Calculated properties

Task: estimate the r2SCAN ΔSCF on r2SCAN+rVV10 geometries result for an N atom (bonded to 2 H and C, and to Al of the surface; donating an H bond to O) of intact adsorbed (3-aminopropyl)triethoxysilane on OH-terminated amorphous Al$_2$O$_3$ (7.2 OH nm⁻²) (coverage 0.45 per nm²) (remark: not checked against measurements; one small patch, and a learned potential made the glass; the surface is metastable, as it has a lower form).
Answer: core-level N 1s binding-energy shift (relative to N bonded to 2 H and C in gaseous APTES) 0.67 eV, initial-state part of the N 1s shift (relative to N bonded to 2 H and C in gaseous APTES) 1.76 eV and final-state (screening) part of the N 1s shift (relative to N bonded to 2 H and C in gaseous APTES) -1.09 eV

Task: estimate the HSE06 ΔSCF on r2SCAN+rVV10 geometries result for an N atom (bonded to 2 C and Hf; one of 4 alike) of intact adsorbed Hf(NMe2)4 on AlN(10-10), with one OH on each top Al and one H on each top N (coverage 1.08 per nm²) (remark: not checked against measurements; the surface is metastable, as it has a lower form; at best metastable, as a reacted form is lower).
Answer: N 1s CLS vs. the N site with one Hf and 2 C as bonded neighbours in gas-phase TDMAHf -1.07 eV

Task: estimate the PBEsol ΔSCF on HSE06 geometries result for an N atom (bonded to 4 Si at 1.73 to 1.93 Å; 5.0 Å from the defect's centre; 5.5 Å into the amorphous Si3N4 from the interface at the metal face (0001) of Al0.25Ga0.75N) at an N vacancy (charge +3; 3.7 Å into the amorphous Si3N4 from the interface at the N face (000-1) of Al0.25Ga0.75N) in a stack of Si3N4 on the polar faces of Al0.25Ga0.75N (remark: atoms' shifts narrowly missed their lab check; one small model of the interface; includes a wider rearrangement of the stack; atoms move off their sites; a bond of the stack has broken; includes this model's interface dipole).
Answer: N 1s core-level shift (CLS) from the mean binding energy inside the Al$_{0.25}$Ga$_{0.75}$N in the absence of the defect 2.73 eV, N 1s ΔBE (initial-state part, ref. mean BE inside Al$_{0.25}$Ga$_{0.75}$N without the defect) 2.22 eV and final-state contribution to the N 1s binding-energy shift relative to the mean line inside defect-free Al$_{0.25}$Ga$_{0.75}$N 0.51 eV

Task: estimate the HSE06 ΔSCF on r2SCAN+rVV10 geometries result for an N atom (in C6H14N; bonded to 2 C, and to Ge of the surface) of the adsorbed product of the step SiH3(NiPr2) → SiH3* + NiPr2* on adsorbate-free Ge(100) with buckled Ge-Ge dimers in a p(2×2) arrangement (coverage 0.78 per nm²) (remark: not checked against measurements; the product may have lower forms).
Answer: N 1s XPS chemical shift vs. the N atom bonded to 2 C and Si in the free SiH$_3$(NiPr$_2$) molecule -1.36 eV

Task: estimate the HSE06 ΔSCF result for an N atom (bonded to 1 Si at 1.77 Å and 3 Ga at 1.93 to 2.00 Å; bonded to the added Si; 1.6 Å into the GaN from the interface at the Ga face (0001) of GaN) at a Ga dangling bond (backed by three N) with Si in place of the Ga (charge +1; spin moment 1 μB; 0.9 Å into the GaN from the interface at the Ga face (0001) of GaN) in a stack of SiO$_2$/GaN stack with interfaces on the polar GaN faces (remark: atoms' shifts narrowly missed their lab check; one small model of the interface; the mean of any spin-split line).
Answer: N 1s core-level shift relative to the same atom in the defect-free structure 1.16 eV

Q: What does PBEsol ΔSCF on r2SCAN+rVV10 geometries give for an N atom (bonded to 2 C and Si, and to Zn of the surface) of intact adsorbed SiMe3(NMe2) on bare zinc-blende ZnS(110) (coverage 0.82 per nm²) (remark: not checked against measurements)?
A: The ΔBE(N 1s) vs. N bonded to 2 C and 1 Si in Me3SiNMe2(g) is 0.80 eV.

Task: estimate the LAK ΔSCF on r2SCAN geometries result for an N atom (bonded to 1 N at 1.36 Å and 3 Ti at 2.03 to 2.04 Å; bonded to the added N; in the electrode's outer plane) at N on O's site (0.7 Å outside the electrode's outer plane) in a stack of TiN(001)/monoclinic ZrO$_2$(010)/TiN(001) capacitor with excess oxygen (5.5 atoms/nm²) (remark: atoms' shifts narrowly missed their lab check; one small model of the interface; includes a wider rearrangement of the stack; atoms move off their sites).
Answer: N 1s core-level shift relative to the same atom in the defect-free structure 1.01 eV

Task: estimate the r2SCAN ΔSCF result for a defect pair of Zn at the Ga position and Sc at the Ga position in alpha-gallium(III) nitride (charge -1, atom: N with 2 Ga at 1.90 Å, 1 Zn at 2.02 Å and 1 Sc at 2.03 Å, 2.0 Å from the defect) (remark: such values missed their lab check).
Answer: binding-energy shift of the N 1s photoemission peak from its position in the defect-free material -1.22 eV, N 1s BE shift due to initial-state effects, relative to the perfect lattice -1.24 eV and screening contribution to the N 1s binding-energy shift with respect to the pristine crystal 0.02 eV

Q: What does r2SCAN ΔSCF on r2SCAN+rVV10 geometries give for an N atom (bonded to 2 C and Ta, and to Ta of the surface; N-C 1.47 Å, N-Ta 2.49 Å, N-surface Ta 2.23 Å) of intact adsorbed Ta(NMe2)5 on clean cubic TaN(100) in a distorted geometry (coverage 0.65 per nm²) (remark: not checked against measurements; the thin slab distorts; the surface is metastable, as it has a lower form; partly dissociated, with a bond stretched by over 18%; the slab is probably too thin, so it may be 0.4 eV off)?
A: The core-level N 1s binding-energy shift (relative to N bonded to 2 C and Ta in gaseous Ta(NMe2)5, a mean over 5 such atoms, after adding the adsorbate-free surface's work function) is -0.72 eV, the initial-state part of the N 1s shift (relative to N bonded to 2 C and Ta in gaseous Ta(NMe2)5, a mean over 5 such atoms, after adding the adsorbate-free surface's work function) is 1.03 eV and the final-state (screening) part of the N 1s shift (relative to N bonded to 2 C and Ta in gaseous Ta(NMe2)5, a mean over 5 such atoms, after adding the adsorbate-free surface's work function) is -1.75 eV.

Q: What does r2SCAN ΔSCF on r2SCAN+rVV10 geometries give for an N atom (bonded to 2 C and Si, and to Zr of the surface) of intact adsorbed SiH2(NEt2)2 on OH-terminated m-ZrO$_2$($\bar{1}$11) (4.5 bridging OH nm⁻²) (coverage 0.75 per nm²) (remark: not checked against measurements; a bond of the surface opens)?
A: The N 1s core-level BE shift referenced to N bonded to 2 C and Si in the isolated BDEAS precursor is -0.47 eV, the initial-state part of the N 1s shift (relative to N bonded to 2 C and Si in gaseous SiH2(NEt2)2) is 0.95 eV and the final-state (screening) part of the N 1s shift (relative to N bonded to 2 C and Si in gaseous SiH2(NEt2)2) is -1.42 eV.

Task: estimate the r2SCAN ΔSCF on r2SCAN+rVV10 geometries result for an N atom (in a molecule with no bond to the surface; bonded to 2 H and C) of intact adsorbed aniline on Ru(0001) surface with a monolayer of hydrogen adsorbed at fcc hollow sites (coverage 0.99 per nm²) (remark: not checked against measurements).
Answer: core-level N 1s binding-energy shift (relative to N bonded to 2 H and C in gaseous aniline, after adding the adsorbate-free surface's work function) -1.27 eV, initial-state part of the N 1s shift (relative to N bonded to 2 H and C in gaseous aniline, after adding the adsorbate-free surface's work function) 0.77 eV and final-state (screening) part of the N 1s shift (relative to N bonded to 2 H and C in gaseous aniline, after adding the adsorbate-free surface's work function) -2.04 eV

Q: What does PBEsol ΔSCF on r2SCAN geometries give for an N atom (bonded to 6 Ti at 2.08 to 2.20 Å; 3.0 Å from the defect's centre; 2.1 Å into the electrode from the electrode's outer plane) at an N vacancy (4.2 Å into the electrode from the electrode's outer plane) in a stack of (010)-oriented monoclinic HfO$_2$ between two (001)-oriented TiN electrodes (remark: atoms' shifts narrowly missed their lab check; one small model of the interface; the stack has a lower, rebuilt form)?
A: The N 1s core-level shift relative to the same atom in the defect-free structure is 0.12 eV, the initial-state part of the defect-induced N 1s BE shift (same atom, with vs. without the defect) is 0.08 eV and the core-hole screening contribution to the N 1s shift with respect to the same atom in the absence of the defect is 0.04 eV.